DFT results

crystal; space group; case; theory; remark; stable q (core site, E_F − E_V = E_g/2) [e]; most stable charge state in the bulk with the Fermi level at mid-gap [e]; charge transition level ε(+2/+1) at the dislocation core, relative to the bulk VBM [eV]; charge transition level ε(+1/0) at the dislocation core, relative to the bulk VBM [eV]; charge transition level ε(0/-1) at the dislocation core, relative to the bulk VBM [eV]; charge transition level ε(+1/0) in the bulk, relative to the VBM [eV]
SiC; F4̄3m; N_Si at the perfect screw dislocation, Burgers vector 1/2⟨110⟩, line along ⟨110⟩, core structure: glide set, reconstructed with a double period, one defect per 12.3 Å of line; HSE06 on r²SCAN geometries; not checked against measurements; 1; 1; 0.83; 1.70; 1.78; 1.86